Computed values

crystal  space group  system  theory  calculated maximum bandgap in the neighbourhood of the Fermi energy [eV]  calculated HOMO-LUMO gap [eV]
monoclinic Sc4H11F  Cm  neutral point defect V_{Sc} (next to 11 H), 32 atoms per supercell  HSE06 hybrid DFT  0.504  0.000
orthorhombic aluminum niobate (AlNbO4)  P2_12_12  neutral point defect V_{O} (next to 1 Al and 2 Nb), 24 atoms per supercell  r2SCAN meta-GGA  2.182  0.366